DFT results

rock-salt SnAs, under uniaxial strain of +2% in the [001] direction, other dimensions fixed by DFT-r2SCAN -> theoretical band gap 0.00 eV
rock-salt TaC (space group Fm-3m), at 12 GPa by DFT (LDA) -> density of states within about 0.2 eV of the Fermi level 0.298 states/eV per atom, mean Fermi velocity 9.889 10⁵ m/s